DFT results

compound & symmetry & method & volume [Å³ per atom] \\
\hline
monoclinic ordered Cd$_{0.5}$Zn$_{0.5}$SnSb$_{2}$ & Pc & r2SCAN+rVV10 & 32.7 \\
monoclinic Ba$_{2}$O$_{3}$Sn & P2$_{1}$/c & r²SCAN & 20.7 \\
triclinic ClI$_{2}$Sb & P1 & r2SCAN+rVV10 & 38.9 \\
Hf2SBr2 & P63/mmc & r2SCAN+D4 & 21.5 \\